Calculated properties

HSE06 gives K2SbAsF10 (P1) a calculated VBM–CBM gap of 4.99 eV.

Experimentally, Ga0.25Al0.75As (alloy, F-43m) has a band gap of 2.0 eV (300 K, indirect, Schottky barrier photoresponse). HSE06 predicts that GaAl3As4 (P-43m) has a calculated VBM–CBM gap of 1.93 eV.

Experiment gives CdO (Fm-3m) an optical gap of 2.1 eV (mostly optical gaps, may exceed electronic gap). r2SCAN predicts that rock-salt CdO has a calculated VBM–CBM gap of 0.10 eV.

G0W0 with spin-orbit coupling gives chalcopyrite SnBeAs<sub>2</sub> (I-42d) a calculated VBM–CBM gap of 1.41 eV.

r²SCAN+rVV10 gives PoO<sub>4</sub>Te (Pca2<sub>1</sub>) a calculated VBM–CBM gap of 2.46 eV.

DD-r²SCANH with spin-orbit coupling predicts that CdTi<sub>4</sub>As<sub>6</sub>O<sub>24</sub> (P-1) has a calculated VBM–CBM gap of 5.58 eV.

Experimentally, IrMo3 (Pm-3n) has a band gap of 0 eV (a metal, no gap). r2SCAN predicts that A15 IrMo<sub>3</sub> has a calculated VBM–CBM gap of 0.00 eV.

HSE06 predicts that ZrCe<sub>2</sub>O<sub>6</sub> (Ccce) has a calculated VBM–CBM gap of 3.65 eV.